- Sr3Au2 [R-3], r2SCAN-optimized geometry: PBEsol + Boltzmann transport with a constant mean free path (remark: the same calculation in r2SCAN missed its lab check; the mean Hall coefficient's sign depends on the scattering that is assumed) apparent Hall density at T = 295 K based on the magnitude of the average RH 1.33 ×10²² cm⁻³, Hall mobility per nm of mean free path at 295 K 1.35 cm2/V·s